compound	symmetry	case	theory	remark	result
Dy₉S₈F₁₁	#194	-	r2SCAN+rVV10	-	shear modulus 60 GPa; Young's modulus 153 GPa
Na3GaP2	Ibam	-	r2SCAN+rVV10	-	formation energy -0.53 eV/atom
Pb₃CaTe₄	#221	-	r2SCAN+rVV10	-	density 7.20 g/cm³; energy above competing phases 6 meV/atom; cohesive energy 3.54 eV/atom
V₃MnCl₈	#164	temperature: 300, mass of: V, mass: 20.0	Boltzmann equation in r2SCAN+U+rVV10, with V's mass set to 20	without scattering by spins	mean lattice thermal conductivity at 300 K by the Boltzmann equation in r2SCAN+U, with one element's mass changed 10.58 W/(m K); lattice thermal conductivity in its best direction at 300 K by the Boltzmann equation in r2SCAN+U, with one element's mass changed 15.57 W/(m K); lattice thermal conductivity in its worst direction at 300 K by the Boltzmann equation in r2SCAN+U, with one element's mass changed 0.62 W/(m K); ratio of the best direction's lattice thermal conductivity to the worst's at 300 K by the Boltzmann equation in r2SCAN+U, with one element's mass changed 25.29; mean lattice thermal conductivity with one isotope of each element at 300 K by the Boltzmann equation in r2SCAN+U, with one element's mass changed 11.02 W/(m K); lattice thermal conductivity along a at 300 K by the Boltzmann equation in r2SCAN+U, with one element's mass changed 15.57 W/(m K)
BiDyPrO₄Cl	#99	carriers: electrons, per-atom: 0.05	r²SCAN	-	superconducting temperature with 0.05 electrons per atom in r2SCAN 2.5 K; superconducting temperature by anisotropic theory with 0.05 electrons per atom in r2SCAN 2.5 K; electron-phonon coupling λ with 0.05 electrons per atom in r2SCAN 0.54; logarithmic mean energy of the phonons that couple with 0.05 electrons per atom in r2SCAN 16.7 meV
PtNiS₂	#53	-	r2SCAN+rVV10	-	density 7.80 g/cm³; energy above competing phases 36 meV/atom; cohesive energy 4.77 eV/atom
Cs₂GeICl₃	#62	-	r²SCAN	-	bulk modulus 11 GPa
Ir₂TiHfLi₂GeSi	#160	temperature: 300	Boltzmann equation in r2SCAN	-	mean lattice thermal conductivity at 300 K by the Boltzmann equation in r2SCAN 10.13 W/(m K); lattice thermal conductivity in its worst direction at 300 K by the Boltzmann equation in r2SCAN 8.97 W/(m K); ratio of the best direction's lattice thermal conductivity to the worst's at 300 K by the Boltzmann equation in r2SCAN 1.19; mean width of the phonons, as a share of their frequency, at 300 K by the Boltzmann equation in r2SCAN 0.68 %; share of the lattice thermal conductivity that is tunnelling between modes at 300 K by the Boltzmann equation in r2SCAN 1.23 %
ZnMg₃Si₃As₆Te	#146	-	r2SCANh	-	formation energy -0.44 eV/atom
TiMgB₄	#191	-	r²SCAN	-	volume 9.0 Å³/atom
TiZrPb₂O₆	#99	-	r²SCAN	-	net magnetic moment 0.00 μB/atom
Rh₄La₃CaO₁₄	#166	double counting: following, bands: r2scan, kelvin: 600	r2SCAN+DMFT at 600 K	-	resistivity's change with a tenth of the assumed scattering rate 30 %; paramagnet's electronic thermal conductivity at 600 K by DMFT 3.4 W/(m K)
NbAlBa₂O₆	#225	-	Meep, on r2SCAN with the gap of HSE06	-	wire-grid extinction ratio at 193 nm 18.0 dB; wire-grid transmittance at 193 nm 29 %
Pb2GeO6	P42/mnm	-	HSE	-	calculated band gap 0.66 eV
CuPtO2	Pmna	temperature: 300, mass of: Pt, mass: 106.4	Boltzmann equation in r2SCAN+U, with Pt's mass set to 106.4	without scattering by spins	lattice thermal conductivity along b at 300 K by the Boltzmann equation in r2SCAN+U, with one element's mass changed 43.91 W/(m K); lattice thermal conductivity along c at 300 K by the Boltzmann equation in r2SCAN+U, with one element's mass changed 51.28 W/(m K)
AuCuSiTe₃	#4	temperature: 600, bands: hse06, carriers: electrons, doping: 19	strained cells' levels (r2SCAN, without spin-orbit coupling)	-	electrons' deformation potential 6.2 eV
CuZrSiAs	#129	-	r²SCAN	-	formation energy -0.68 eV/atom
V2CrMnSi	R3m	(10-11) surface	r²SCAN	may be polar	surface energy 2.69 J/m2
La₃Sb₅Te₁₂	#160	-	HSE	-	calculated least direct gap 0.65 eV
Rh₂PtYO₆	#65	-	r²SCAN	-	bulk modulus 217 GPa
Ti₂B₃O₈	#5	-	r2SCAN+U	-	formation energy -2.86 eV/atom
PbIn₃Ni₄Zr₄Li₃	#160	temperature: 300, bands: hse06, carriers: electrons, doping: 19	r2SCAN's bands fitted to HSE06's (with spin-orbit coupling)	-	band gap of the bands used, in HSE06 with spin-orbit coupling 0.63 eV
SnHgK₂Te₄	#121	-	r2SCAN+rVV10	-	bulk modulus 21 GPa
IrPtTeSe₃	#10	-	HSE	-	calculated least direct gap 0.37 eV
(101̄0)-oriented PbCa₂O₄ surface	#189	-	r²SCAN	-	surface energy 0.78 J/m2
YScO₄	#8	-	an optimally tuned hybrid with spin-orbit coupling	-	calculated band gap 6.60 eV
Ba3LaIr	P4/mmm	-	r2SCAN, from the optical spectrum	-	plasma energy of the free electrons 1.97 eV
(11̄0)-oriented Al₃Cs₃OSe₄S surface	#2	-	r²SCAN	-	surface energy 0.18 J/m2
B3 BeTe	-	temperature: 300	r2SCAN+rVV10	-	lattice thermal conductivity along c at 300 K by the Boltzmann equation in r2SCAN 83.42 W/(m K)
PbSe₃	#113	-	HSE	-	calculated least direct gap 1.12 eV
(120)-oriented AlSiCN surface	#31	-	r²SCAN	-	surface energy 2.59 J/m2
VTiO₃	#148	temperature: 600	Boltzmann equation in the hybrid HSE06	-	mean width of the phonons, as a share of their frequency, at 600 K by the Boltzmann equation in HSE06 3.84 %; share of the lattice thermal conductivity that is tunnelling between modes at 600 K by the Boltzmann equation in HSE06 10.53 %